Simulation summary

According to ωB97M(2) with measured sublimation enthalpies and rev-vdW-DF2's formation energy of the solid, the reaction 5 Ti(CH3)2Cp2(g) + 9 SiH2Cl2(g) → Ti5Si3(s) + 10 CpH(g) + 6 SiHCl3(g) + 10/3 CH3CH2CH3(g) + 8/3 H2(g) (remark: the same calculation in ωB97M-V missed its lab check) has a reaction enthalpy at 298 K of 0.30 eV.

According to transition-state theory on r2SCAN+rVV10, a single Pb adatom on Nb(110) (remark: this method missed its lab check on barriers) has a rate per path of hopping in the easiest direction (25 °C) of 1.1e+09 s⁻¹, a rate per path of hopping in the easiest direction (100 °C) of 4.1e+09 s⁻¹ and a rate per path of hopping in the easiest direction (250 °C) of 1.9e+10 s⁻¹.